Simulation summary

Task: estimate the r²SCAN ΔSCF result for the Mg_Hf-Sc_Hf complex in HfZrO₄ (hafnium zirconium oxide) in Pc (polar orthorhombic phase, Hf and Zr in alternate (001) planes, charge -1, atom: Sc with 7 O at 2.10 to 2.37 Å, part of the defect) (remark: such values missed their lab check, which had only other elements).
Answer: Sc 2p core-level shift with respect to Sc_Hf in the -1 charge state 0.04 eV, initial-state contribution to the Sc 2p core-level shift relative to substitutional Sc on the Hf site in charge state -1 0.06 eV and Sc 2p XPS shift due to final-state effects (referenced to scandium substituting for hafnium in the -1 charge state) -0.02 eV